{"compound": "tetragonal K₉Te", "space_group": "No. 129", "method": "r²SCAN", "volumetric mass density [g/cm^3]": 1.16, "formation energy ΔEcp relative to the most competing phases [meV per atom]": 44, "E_coh per atom [eV per atom]": 1.32, "density of states at the Fermi level [per eV per atom]": 0.54}
{"compound": "triclinic TlMnO(OH)₃", "space_group": "No. 2", "method": "r²SCAN+U+rVV10", "magnetic moment [Bohr magnetons per atom]": 0.00}
{"compound": "monoclinic BaBOF₃", "space_group": "No. 14", "method": "r²SCAN", "formation energy from the elements [eV per atom]": -3.57}
{"compound": "NbF5", "space_group": "C2/m", "method": "r²SCAN", "V/N [A^3/atom]": 14.8}